DFT results

Within rSCAN, AlCaPt2 (P4/mmm, No. 123) is found to have a DOS near EF (about ±0.2 eV) of 0.376 states/eV per atom.
Within r2SCAN+rVV10, CoMo2Rh (P4/mmm, No. 123) is found to have a DOS near EF (about ±0.2 eV) of 0.600 states/eV per atom and an average Fermi velocity of 5.628 10⁵ m/s.